Calculated properties

- Ca₄YIn₅(110) slab in P4/mmm, thickness t = 10.7 Å: LDA work function 3.5 eV
- Y2IrNiAl in Imm2, (100) surface, 4.1 Å film: r²SCAN work function 3.2 eV
- tricopper silicide(0001) slab in P6₃/mmc, thickness t = 8.1 Å: r²SCAN (remark: doubtful) work function 4.8 eV
- Mn in Cmcm, (010) surface, 13.7 Å film: PBEsol work function 4.8 eV; vs experiment: Mn (bcc): work function 4.1 eV
- W₂MoN₃(112̄0) slab in P6̄m2, thickness t = 8.5 Å: PBEsol work function 4.5 eV
- AgCuSn(100) slab in I4/mmm, thickness t = 6.2 Å: r²SCAN work function 4.4 eV
- Y₂Zn₂Al(100) slab in P4/mbm, thickness t = 10.4 Å: HSE06 work function 2.9 eV
- Sc₂HfRu₃(101) slab in P4/mmm, thickness t = 9.1 Å: HSE12 work function 3.6 eV
- Zr₃Ti₂Ag(110) slab in P4/mmm, thickness t = 8.7 Å: WC work function 3.3 eV
- Ca2Ag in P-62m, (10-10) surface, 7.1 Å film: r2SCAN+SOC work function 2.7 eV
- Ta4VMo, (110) film, about 9 Å thick, with Ti for the outermost V: TM work function 4.8 eV
- AuAgIn(100) slab in I4mm, thickness t = 10.7 Å: PBEsol work function 4.5 eV
- RbK5As2 in P3m1, (11-20) surface, 8.7 Å film: PBEsol (remark: doubtful) work function 2.3 eV
- Y3Au2Zn, (110) film, about 13 Å thick, with Ag for the outermost Au: HSE06 work function 3.5 eV
- Li₂NbF₆(101̄1) slab in P3̄1m, thickness t = 12.5 Å: LDA (remark: doubtful) work function 4.2 eV
- TiSiSb, slab model of the (100) surface, about 9 Å thick, orientation given in the ordered crystal's axes, with hafnium in place of the outermost titanium: HSE06 work function 4.1 eV
- YTe₂(100) slab in P4/nmm, thickness t = 11.0 Å: PBEsol work function 5.2 eV
- CaY₈(110) slab in I4/mmm, thickness t = 15.0 Å: r²SCAN work function 2.8 eV
- Tc₂P₃, slab model of the (100) surface, ca. 10 Å thick, outermost phosphorus exchanged for arsenic: PBEsol work function 4.9 eV
- VMnCoSi in F-43m, (110) surface, 5.9 Å film: PBEsol work function 4.7 eV
- TiAg2Al in P4/mmm, (110) surface, 4.2 Å film: PBEsol work function 4.3 eV
- CaAg₂ZnF₈(010) slab in C2/m, thickness t = 3.4 Å: LDA work function 7.9 eV
- VMo₃(010) slab in Immm, thickness t = 6.5 Å: PBEsol work function 4.8 eV
- Au2Cu, (001) film, about 11 Å thick, with Zn for the outermost Au: OFR2 work function 3.7 eV